Within optPBE-vdW, neutral Se on the S site (next to 1 Hf and 2 Pt) in monoclinic HfPt3S2Se6 (Cm) (24-atom cell, from the pure elements) (remark: doubtful: it includes the strain energy of another functional's geometry) is found to have a defect formation enthalpy ΔHf of 0.38 eV.
The neutral Cu vacancy (9-fold site) in orthorhombic Sr5Cu3 (Fmmm) (32-atom cell, Cu-rich) was studied in SOGGA11 (remark: doubtful: it includes the strain energy of another functional's geometry), where its defect formation enthalpy ΔHf equals 0.61 eV.
Within r2SCAN+D3(BJ)-ATM, a neutral Cu vacancy (next to 6 Al and 6 Cu) in Pt2Cu3Al2 (R3m) (28-atom cell, from the pure elements) (remark: doubtful: it includes the strain energy of another functional's geometry) is found to have a defect formation enthalpy ΔHf of 1.17 eV.
The neutral Au vacancy (next to 4 Al, 6 Au, 3 Mg and 1 Sc) in rhombohedral MgScAu4Al2 (R-3m) (32-atom cell, from the pure elements) was studied in LDA (remark: doubtful: it includes the strain energy of another functional's geometry), where its defect formation enthalpy ΔHf equals 1.15 eV.
A neutral N vacancy (next to 2 Ga, 1 Mg and 1 Sn) in MgGaSnN3 (Cc) (36-atom cell, from the pure elements) was studied in optB88-vdW (remark: doubtful: it includes the strain energy of another functional's geometry), where its defect formation enthalpy ΔHf equals 2.77 eV.
The neutral Sn vacancy (site 1 of 2) in monoclinic PbSn4Te5 (C2/m) (30-atom cell, from the pure elements) was studied in GGA-PBEsol, where its defect formation enthalpy ΔHf equals 0.93 eV.
The neutral Nb vacancy (14-fold site) in tetragonal Ta4Nb3V (P4/mmm) (32-atom cell, from the pure elements) was studied in HSE (remark: doubtful: it includes the strain energy of another functional's geometry), where its defect formation enthalpy ΔHf equals 3.24 eV.
Within r²SCAN, neutral N in an interstitial position in tetragonal NiCuAl (I4mm) (27-atom cell, from the pure elements) is found to have a defect formation enthalpy ΔHf of 1.14 eV.
Within HSE, the neutral Bi vacancy in tetragonal CaBi2O6 (P42/mnm) (36-atom cell, from the pure elements) (remark: doubtful: it includes the strain energy of another functional's geometry) is found to have a defect formation enthalpy ΔHf of 10.42 eV.
The neutral Te vacancy (site 1 of 5) in trigonal Pt5S2Se3Te5 (P3m1) (60-atom cell, from the pure elements) was studied in r2SCAN+SOC (remark: doubtful: it includes the strain energy of another functional's geometry), where its defect formation enthalpy ΔHf equals 1.79 eV.
Within HSE, the neutral Ge vacancy (9-fold site) in hexagonal BaRh6Ge4 (P-6m2) (33-atom cell, from the pure elements) (remark: doubtful: it includes the strain energy of another functional's geometry) is found to have a defect formation enthalpy ΔHf of 5.27 eV.
Within r2SCAN+rVV10, the neutral La vacancy (17-fold site) in orthorhombic La4NiGa3 (Pmm2) (32-atom cell, from the pure elements) (remark: doubtful: it includes the strain energy of another functional's geometry) is found to have a defect formation enthalpy ΔHf of 2.76 eV.
Within SevenNet-l3i5 (machine-learned potential), neutral N in an interstitial position in tetragonal MnPd14Ga (P4/mmm) (32-atom cell, from the pure elements) is found to have a defect formation enthalpy ΔHf of 0.74 eV.
Within HSE, the neutral Zn vacancy (site 4 of 4) in monoclinic CdZn4Te5 (Cm) (30-atom cell, from the pure elements) (remark: doubtful: it includes the strain energy of another functional's geometry) is found to have a defect formation enthalpy ΔHf of 3.27 eV.
Within PET-MAD-S 1.6+D3(BJ) (machine-learned potential), a neutral Ba vacancy in BaSrTiSe4 (P21/m) (28-atom cell, from the pure elements) is found to have a defect formation enthalpy ΔHf of 7.17 eV.
A neutral V vacancy in HfV2WO10 (P4) (28-atom cell, from the pure elements) was studied in mBEEF (remark: doubtful: it includes the strain energy of another functional's geometry), where its defect formation enthalpy ΔHf equals 12.00 eV.
Within PET-OMat-S (machine-learned potential), neutral Rh on the Nb site in tetragonal NbRh2Pt (P4/mmm) (32-atom cell, from the pure elements) is found to have a defect formation enthalpy ΔHf of 2.66 eV.
Within optPBE-vdW, the neutral Hf vacancy (site 1 of 2) in rhombohedral Hf2CSn (R3m) (28-atom cell, from the pure elements) (remark: doubtful: it includes the strain energy of another functional's geometry) is found to have a defect formation enthalpy ΔHf of 3.82 eV.
A neutral Cd self-interstitial in tetragonal Cd2STe (I-42d) (40-atom cell, from the pure elements) was studied in SOGGA (remark: doubtful: it includes the strain energy of another functional's geometry), where its defect formation enthalpy ΔHf equals 1.72 eV.
Within r2SCAN+rVV10, neutral Sr on the Ba site in monoclinic Ba2SrB2O6 (C2/m) (33-atom cell, from the pure elements) is found to have a defect formation enthalpy ΔHf of 0.18 eV.
A neutral S vacancy (next to 1 Cd and 5 Pb) in Pb6CdSnS8 (P2/m) (32-atom cell, from the pure elements) was studied in MACE-MPA-0 (machine-learned potential), where its defect formation enthalpy ΔHf equals 1.76 eV.
The neutral Pd vacancy (9-fold site) in triclinic SrPd2Bi2 (P-1) (30-atom cell, from the pure elements) was studied in GGA-PBEsol, where its defect formation enthalpy ΔHf equals 0.85 eV.
The neutral Al vacancy (site 1 of 5) in trigonal GaAl5N4P2 (P3m1) (36-atom cell, from the pure elements) was studied in LDA (remark: doubtful: it includes the strain energy of another functional's geometry), where its defect formation enthalpy ΔHf equals 4.51 eV.
A neutral Se self-interstitial in trigonal Sn3Ge3Se5Te (P3m1) (36-atom cell, from the pure elements) was studied in BLYP (remark: doubtful: it includes the strain energy of another functional's geometry), where its defect formation enthalpy ΔHf equals 3.78 eV.
Within r²SCAN, neutral Zn on the Ni site in trigonal Zr3PtNi2Zn3 (P31m) (27-atom cell, from the pure elements) is found to have a defect formation enthalpy ΔHf of 0.39 eV.
Neutral Cr on the Tl site in rhombohedral Tl2Cr2PbO8 (R-3m) (26-atom cell, from the pure elements) was studied in r²SCAN, where its defect formation enthalpy ΔHf equals 0.60 eV.
Within HSE, a neutral Zn-on-Mg antisite (site 3 of 3) in Mg5ZnO6 (P4/mmm) (48-atom cell, from the pure elements) is found to have a defect formation enthalpy ΔHf of 2.78 eV.
Within PET-MAD-S 1.6 (machine-learned potential), the neutral S vacancy (site 4 of 5) in monoclinic Cd8S5Te3 (Cm) (32-atom cell, from the pure elements) is found to have a defect formation enthalpy ΔHf of 2.87 eV.
Within r²SCAN, the neutral Al vacancy (site 5 of 5) in tetragonal La2AgAl7 (P-4m2) (30-atom cell, from the pure elements) is found to have a defect formation enthalpy ΔHf of 0.93 eV.
A neutral Te vacancy (site 1 of 2) in La6AsP2Te3 (P-1) (36-atom cell, from the pure elements) was studied in PET-OMAD-S (machine-learned potential), where its defect formation enthalpy ΔHf equals 3.04 eV.
The neutral Se vacancy (6-fold site) in rhombohedral Sn3Se4 (R-3m) (28-atom cell, Se-rich) was studied in r²SCAN (remark: doubtful: it includes the strain energy of another functional's geometry), where its defect formation enthalpy ΔHf equals 1.18 eV.
Within GGA-PBEsol, the neutral O vacancy (site 4 of 4) in triclinic MgMnVP2O8F2 (P-1) (30-atom cell, from the pure elements) is found to have a defect formation enthalpy ΔHf of 4.41 eV.